{"formula": "magnesium oxide (MgO)", "sg": "Fm-3m", "case": "N_O, charge +2, spin 1/2, about C2v symmetry, nucleus: Mg with 5 O at 1.93 to 2.16 Å and 1 N at 1.98 Å, 1.98 Å from the atom with the most spin, mean of 2 alike", "xc": "PBEsol on HSE06 geometries", "remark": "this charge is never the stable one", "magnesium-25 quadrupole coupling constant eQV_zz/h [MHz]": 10.6, "net spin within the atom's Voronoi cell [electrons]": -0.003}
{"formula": "alpha-quartz O2Si", "sg": "P3_221", "case": "Cu_Si, in its lowest form at each charge", "xc": "r²SCAN", "remark": "the supercell may bias an open shell's anisotropy; not checked against measurements", "∂E^f/∂ε_biax, (001) plane, tensile ε > 0, q = -1, E_F = VBM [meV/%]": -52, "lowest slope of formation energy vs. tensile strain among defect orientations, uniaxial stress along [100], charge -1, Fermi level at the valence band maximum [meV/%]": -30, "max. dE_f/dε over orientations (uniaxial stress ∥ [100], tensile ε > 0, q = -1, E_F = E_VBM) [meV/%]": -4}
{"formula": "gas-phase reaction ScCl2(SH) → ScCl2 + SH", "xc": "ωB97M(2)//PBE0-D3(BJ)", "remark": "not checked against measurements", "bond dissociation enthalpy (BDE) at 298 K [kJ/mol]": 379.6}
{"formula": "wurtzite OZn", "case": "(Ga_Zn–V_Zn) defect complex, charge +1, spin 1, about Cs symmetry, nucleus: O with 4 Zn at 1.96 to 1.98 Å, 3.02 Å from the atom with the most spin, mean of 2 alike", "xc": "HSE06", "¹⁷O HFC principal value A_ii (lowest in magnitude) [MHz]": 0.84, "¹⁷O principal hyperfine coupling constant (middle by magnitude) [MHz]": 0.88, "¹⁷O A-tensor eigenvalue of largest magnitude [MHz]": -7.29, "core-polarization contribution to the ¹⁷O isotropic hyperfine coupling constant [MHz]": 2.24}
{"formula": "H/Si(111) at a coverage of one H on every top-layer Si atom", "case": "etch step (*Si)GeHF2 + HF(g) + H2O(g) → *SiH + GeHF3(g) + H2O(g) (HF breaking the last Ge-Si back bond, with H2O as the proton's relay), 1.15 nm² cell", "xc": "r2SCAN+rVV10", "equilibrium length of the product's new Si-H bond [angstrom]": 1.49}
{"formula": "dissociation of adsorbed Al(C2H5)3 into adsorbed Al(C2H5)2 and C2H5 on mixed Al/Ni-terminated NiAl(110) precovered with 12.8 aluminum atoms per nm²", "case": "0.94 nm² cell", "xc": "r2SCAN+rVV10//rev-vdW-DF2", "remark": "the same calculation in rev-vdW-DF2 missed its lab check on clean surfaces' barriers; an adsorbed state may be short-lived; no saddle, as the path falls straight to the products", "energy barrier of the proposed pathway from the adsorbed reactant [eV]": 0.02}
{"formula": "gas-phase reaction Ti(NMe2)2(OH)2 → Ti(NMe2)(OH)2 + NMe2", "xc": "a collision-limit estimate on PBE0-D3(BJ)", "remark": "not checked against measurements", "log10 k_∞ (s⁻¹), upper bound, 200 °C": -12.2, "log10 k_∞ (s⁻¹), upper bound, 300 °C": -6.7, "log10 k_∞ (s⁻¹), upper bound, 400 °C": -2.8}
{"formula": "otherwise H-covered Si(001)-2×1", "case": "reaction SiH2Cl2(g) → SiH2Cl* + Cl* (dissociative adsorption) at neighbouring atoms of two dimers in one row (bare Ge and bare Ge), 2.36 nm² cell", "xc": "transition-state theory on RPBE//r2SCAN+rVV10", "remark": "r2SCAN+rVV10 missed its lab check on barriers; a barrierless path may exist", "log10 of the reaction rate per free site in s⁻¹ from the gas at 1 Torr and 400 °C": -2.3, "log10 of the reaction rate per free site in s⁻¹ from the gas at 1 Torr and 600 °C": -1.4, "log10 of the reaction rate per free site in s⁻¹ from the gas at 1 Torr and 800 °C": -0.8, "log10 of the reaction rate per free site in s⁻¹ from the gas at 1 Torr and 1000 °C": -0.3}
{"formula": "Co", "sg": "Fm-3m", "case": "Rh_Co", "xc": "RPBE", "local moment of the impurity atom [μ_B]": 0.6, "defect-induced magnetic moment change ΔM [μ_B]": -1.0}
{"formula": "gas-phase reaction [Mg(SiMe3)2]2 → 2 Mg(SiMe3)2", "xc": "a collision-limit estimate on ωB97M(2)//PBE0-D3(BJ)", "remark": "not checked against measurements; at the collision or kT/h limit", "log10 k_∞ (s⁻¹), upper bound, 300 °C": 13.1, "log10 k_∞ (s⁻¹), upper bound, 400 °C": 13.1}
{"formula": "a-In-Ti-O with an In:Ti atomic ratio of 5:1", "xc": "TASK", "remark": "a learned potential made the glass; not checked against measurements; this method's gaps are too narrow, to judge by measurements on In-Ga-Zn oxides; larger cells give narrower gaps", "calculated bandgap with tail states included [eV]": 2.64}
{"formula": "O-deficient, Bi-doped monoclinic Hf0.5Zr0.5O2 (P21/c), 12.5% of cation sites holding Bi and 3.12% of O sites empty for charge neutrality", "case": "stress-free, one quasi-random Hf14Zr14Bi4O62 cell", "xc": "r2SCAN+rVV10", "remark": "not checked against measurements", "ε_∞ (mean)": 4.86}
{"formula": "4H-CSi", "case": "Rh_Si, on the hexagonal site of Si, net spin 0 μB at charge +1 and 1 μB at charge 0", "xc": "HISS", "remark": "from an extrapolated curve; such barriers missed their lab check, and real ones can be far lower", "ΔE_b for electron capture, q = +1 (classical, from potential energy curves along the configuration coordinate) [eV]": 1.62}
{"formula": "As-doped 2H-WS2 (P63/mmc) with 1% of S sites substituted (3.7×10²⁰ cm⁻³)", "case": "bulk layered crystal, periodic array of neutral dopants, at the undoped r2SCAN+rVV10 lattice, no spin-orbit coupling", "xc": "r2SCAN on r2SCAN+rVV10 geometries", "remark": "not checked against measurements", "depth of the Fermi level below the VBM (pristine host, same hole density, compensating jellium) [eV]": 0.268}
{"formula": "Al(CH3CH(CH2)CH3)3 adsorbed on Al-terminated θ-CuAl2(001) precovered with 1.6 CH3CH(CH2)CH3 per nm²", "case": "1.83 nm² cell", "xc": "optB88-vdW//rev-vdW-DF2", "remark": "the same calculation in rev-vdW-DF2 missed its lab check on clean surfaces; the layer rearranges into a lower form than its reference; an adsorbed state may be short-lived; it may split as it lands", "surface binding energy of the adsorbate, E_b (negative if bound) [eV]": -1.87}
{"formula": "a-InGaZnO4 at a low density of 5.24 g/cm³", "case": "O atom (neighbours Zn at 1.93 Å (which has 4 O), Ga at 1.94 Å (3 O), In at 2.23 Å (5 O), In at 2.27 Å (6 O); 3.09 Å from the defect) at an O vacancy holding one H (charge 0; as H on metal; the missing O was bonded to 2 Ga and 1 Zn; nearest metals Ga at 1.8 Å, Ga at 2.0 Å, Zn at 2.3 Å, In at 3.4 Å and In at 3.9 Å)", "xc": "r²SCAN", "remark": "a learned potential made the glass; it may ionize in a larger cell; this form is never the stable one in HSE06", "s-orbital spin population in the atom's PAW sphere [electrons]": 0.005, "atomic p spin population (PAW sphere) [electrons]": 0.030}